First-principles data

PtPd₅Sr₄P₆ (No. 71) / r2SCAN / volume: 19.1 Å^3/atom
C30H24CoN4O8 (P-1) / r2SCAN+rVV10 / volume: 9.4 Å^3/atom
GaInZn₂La₂ (No. 156) / r2SCAN / volume: 24.5 Å^3/atom
Ca2CoScO6 (P21/c) / r2SCAN+U / volume: 11.1 Å^3/atom
MnCu₂K₃Cl₉ (No. 164) / r2SCAN+U / volume: 23.1 Å^3/atom
AgCuY₄ (No. 123) / r2SCAN / volume: 26.2 Å^3/atom
Ba4GeSb (Pnma) / r2SCAN / volume: 41.3 Å^3/atom
Sn₂PuKF₈ (No. 2) / r2SCAN+U / volume: 18.0 Å^3/atom
TmRbP₄O₁₂ (No. 14) / r2SCAN / volume: 13.1 Å^3/atom
K3Y(BO3)2 (P-3m1) / r2SCAN / volume: 15.0 Å^3/atom
ordered Ba₀.₅Sr₀.₅Si₂ (No. 20) / r2SCAN / volume: 24.4 Å^3/atom
CdYbGe (No. 189) / r2SCAN / volume: 22.2 Å^3/atom
La8Sb3AsTe4 (R-3m) / r2SCAN+rVV10 / volume: 33.6 Å^3/atom
Ni₈La₂Sb (No. 38) / r2SCAN / volume: 15.8 Å^3/atom
Pd₄La₂SrAs₄ (No. 47) / r2SCAN / volume: 21.3 Å^3/atom
LaNaRb₂Br₆ (No. 14) / r2SCAN+rVV10 / volume: 35.4 Å^3/atom
GaMg₂Sr (No. 129) / r2SCAN / volume: 27.2 Å^3/atom
PuPdS₂ (No. 14) / r2SCAN / volume: 19.6 Å^3/atom
InCoSc (No. 63) / r2SCAN / volume: 17.9 Å^3/atom
InAu₂Ba₈ (No. 12) / r2SCAN / volume: 45.1 Å^3/atom
KSrGeCl5 (C2/c) / r2SCAN+rVV10 / volume: 30.9 Å^3/atom
Ag₃Ca₂Cl₈ (No. 12) / r2SCAN+rVV10 / volume: 25.1 Å^3/atom
In₄Ag₂Ca (No. 62) / r2SCAN / volume: 23.6 Å^3/atom
Pb3EuCl8 (R-3m) / r2SCAN+rVV10 / volume: 30.0 Å^3/atom